r2SCAN run on hexagonal Y2O2S in P-3m1 finished: largest phonon frequency in the Brillouin zone = 571 cm⁻¹, zone-center wavenumber νLO of the highest longitudinal mode = 570 cm⁻¹, average phonon frequency ⟨ω⟩ = 288 cm⁻¹, θD (from mean phonon frequency) = 552 K, maximum phonon gap width Δω_max = 0 cm⁻¹, ZPE = 53.6 meV per atom
r2SCAN+rVV10 run on Sr2CaP2 in Cmc2_1 finished: largest phonon frequency in the Brillouin zone = 346 cm⁻¹, zone-center wavenumber νLO of the highest longitudinal mode = 346 cm⁻¹, average phonon frequency ⟨ω⟩ = 164 cm⁻¹, θD (from mean phonon frequency) = 314 K, maximum phonon gap width Δω_max = 12 cm⁻¹, ZPE = 30.4 meV per atom
r2SCAN run on Ti2Ru3As2 in R3m finished: largest phonon frequency in the Brillouin zone = 340 cm⁻¹, zone-center wavenumber νLO of the highest longitudinal mode = 332 cm⁻¹, average phonon frequency ⟨ω⟩ = 203 cm⁻¹, θD (from mean phonon frequency) = 389 K, maximum phonon gap width Δω_max = 0 cm⁻¹, ZPE = 37.7 meV per atom
r2SCAN+U run on Mg4VO5 in I4/m finished: largest phonon frequency in the Brillouin zone = 684 cm⁻¹, average phonon frequency ⟨ω⟩ = 388 cm⁻¹, θD (from mean phonon frequency) = 745 K, maximum phonon gap width Δω_max = 0 cm⁻¹, ZPE = 72.2 meV per atom, isochoric specific heat capacity (298 K) = 0.815 kJ/(kg K)
r2SCAN run on Ag2Cu2TeO6 in C2/m finished: largest phonon frequency in the Brillouin zone = 654 cm⁻¹, average phonon frequency ⟨ω⟩ = 318 cm⁻¹, θD (from mean phonon frequency) = 610 K, maximum phonon gap width Δω_max = 10 cm⁻¹, ZPE = 59.2 meV per atom, isochoric specific heat capacity (298 K) = 0.384 kJ/(kg K)
r2SCAN+U run on Ag2FeInO4 in P-3m1 finished: largest phonon frequency in the Brillouin zone = 660 cm⁻¹, average phonon frequency ⟨ω⟩ = 292 cm⁻¹, θD (from mean phonon frequency) = 561 K, maximum phonon gap width Δω_max = 9 cm⁻¹, ZPE = 54.4 meV per atom, isochoric specific heat capacity (298 K) = 0.363 kJ/(kg K)
r2SCAN run on huntite (CaMg3(CO3)4) finished: largest phonon frequency in the Brillouin zone = 1622 cm⁻¹, zone-center wavenumber νLO of the highest longitudinal mode = 1622 cm⁻¹, average phonon frequency ⟨ω⟩ = 584 cm⁻¹, θD (from mean phonon frequency) = 1120 K, maximum phonon gap width Δω_max = 285 cm⁻¹, ZPE = 108.5 meV per atom
r2SCAN run on Sr3MgPdO6 in R-3c finished: largest phonon frequency in the Brillouin zone = 650 cm⁻¹, zone-center wavenumber νLO of the highest longitudinal mode = 650 cm⁻¹, average phonon frequency ⟨ω⟩ = 307 cm⁻¹, θD (from mean phonon frequency) = 589 K, maximum phonon gap width Δω_max = 57 cm⁻¹, ZPE = 57.1 meV per atom
r2SCAN run on half-Heusler MgCuBi finished: largest phonon frequency in the Brillouin zone = 243 cm⁻¹, average phonon frequency ⟨ω⟩ = 135 cm⁻¹, θD (from mean phonon frequency) = 258 K, maximum phonon gap width Δω_max = 41 cm⁻¹, ZPE = 25.1 meV per atom, isochoric specific heat capacity (298 K) = 0.242 kJ/(kg K)
r2SCAN run on cubic La2O3 finished: largest phonon frequency in the Brillouin zone = 538 cm⁻¹, zone-center wavenumber νLO of the highest longitudinal mode = 538 cm⁻¹, average phonon frequency ⟨ω⟩ = 254 cm⁻¹, θD (from mean phonon frequency) = 486 K, maximum phonon gap width Δω_max = 87 cm⁻¹, ZPE = 47.1 meV per atom [measured: La2O3 (P-3m1): Debye temperature 433 K]
r2SCAN+U run on Mg14ZnNiO16 in Pmmm finished: largest phonon frequency in the Brillouin zone = 691 cm⁻¹, zone-center wavenumber νLO of the highest longitudinal mode = 687 cm⁻¹, average phonon frequency ⟨ω⟩ = 388 cm⁻¹, θD (from mean phonon frequency) = 745 K, maximum phonon gap width Δω_max = 0 cm⁻¹, ZPE = 72.2 meV per atom
r2SCAN run on Cs2PO3F in Pnma finished: largest phonon frequency in the Brillouin zone = 1200 cm⁻¹, zone-center wavenumber νLO of the highest longitudinal mode = 1200 cm⁻¹, average phonon frequency ⟨ω⟩ = 342 cm⁻¹, θD (from mean phonon frequency) = 656 K, maximum phonon gap width Δω_max = 289 cm⁻¹, ZPE = 63.6 meV per atom